Simulation summary

compound  system  functional  remark  base-10 logarithm of the reaction probability per incident gas molecule at 300 °C, if not blocked by the layer
the reaction AlH3(N(CH3)3)* → AlH2(N(CH3)3)* + H* on Rh(111) precovered with 1.3 hfac per nm²  1.57 nm² cell, hfac: hexafluoroacetylacetonate  harmonic transition-state theory on optB88-vdW//rev-vdW-DF2  the same calculation in rev-vdW-DF2 missed its lab check on clean surfaces' barriers; may be too fast, as any rise to the separated fragments isn't counted  0.0